DFT results

Crystal & Space group & Case & Theory & Remark & Specific surface energy [J/m²] \\
\hline
orthorhombic SrRhGe & No. 62 & (101) surface & r²SCAN & - & 0.75 \\
PdPt4Si & I4/mcm & (103) surface & r²SCAN & - & 1.52 \\
hexagonal Ba3ScTe2Se3 & No. 193 & (21-30) surface & r2SCAN+rVV10 & - & 0.60 \\
TiNiSb & F-43m & (111) surface, no spin & r2SCAN+rVV10 & - & 1.47 \\
zinc-blende ZnS & No. 216 & (110) surface & r2SCAN+rVV10 & - & 0.69 \\
tetragonal NdCuOSe & No. 129 & (103) surface & r²SCAN & - & 0.76 \\
monoclinic Th2H(NH2)N2 & No. 8 & (010) surface & r2SCAN+rVV10 & perhaps lowered by a distortion & 0.70 \\
LiNiIn2 & Fm-3m & (111) surface, no spin & r2SCAN+rVV10 & - & 1.04 \\
tetragonal ZrIr5AuAl3 & No. 123 & (001) surface & r²SCAN & - & 2.47 \\
L12 La3In & No. 221 & (100) surface & r²SCAN & - & 0.80 \\
orthorhombic Ra2Rh5B4 & No. 69 & (010) surface, alt. termination & r²SCAN & - & 1.12 \\
orthorhombic K7AgSc8Cl16F16 & No. 42 & (001) surface & r²SCAN & - & 0.24 \\
trigonal CdBr & No. 164 & (10-13) surface & r2SCAN+rVV10 & perhaps lowered by a distortion & 0.25 \\
cubic MgPd2Tl & No. 225 & (111) surface & r2SCAN+rVV10 & - & 1.34 \\
orthorhombic hafnium disilicide & No. 65 & (131) surface & r²SCAN & - & 1.41 \\
CsNiAs & Pnma & (101) surface & r²SCAN & - & 0.27 \\
hexagonal CsLi3Pt6 & No. 175 & (10-12) surface & r²SCAN & - & 0.90 \\
NaTh3As4 & R-3m & (0001) surface, another cut & r²SCAN & - & 0.66 \\
hexagonal ZnAl3As4 & No. 186 & (0001) surface & r²SCAN & - & 0.81 \\
CaYCuCl6 & P312 & (0001) surface & r2SCAN+rVV10 & - & 0.09 \\
Pb(OH)Cl & C2/m & (110) surface & r2SCAN+rVV10 & - & 0.37 \\
tetragonal LaPdSi3 & No. 107 & (001) surface & r²SCAN & - & 1.45 \\
rhombohedral Nd3YTi4O14 & No. 166 & (11-20) surface & r²SCAN & - & 1.16 \\
Pd2B2O & I4/mmm & (100) surface & PBE & - & 1.09 \\
tetragonal SrPt2Si2 & No. 129 & (100) surface & r²SCAN & - & 1.00 \\
tetragonal MgZrAl2 & No. 123 & (100) surface & r²SCAN & - & 1.50 \\
cubic LaY3 & No. 221 & (100) surface & PBE & - & 0.88 \\
cubic La3Lu & No. 221 & (111) surface & PBE & - & 0.81 \\
trigonal LaThTc4 & No. 164 & (0001) surface, alt. termination & PBE & - & 1.20 \\
tetragonal YBi2O4Cl & No. 123 & (001) surface, alt. termination & r2SCAN+D4 & may be polar & 1.17 \\
tetragonal tungsten digermanide & No. 139 & (103) surface & r2SCAN+rVV10 & - & 2.06 \\
AcRhSi & P213 & (210) surface & r²SCAN & - & 1.28 \\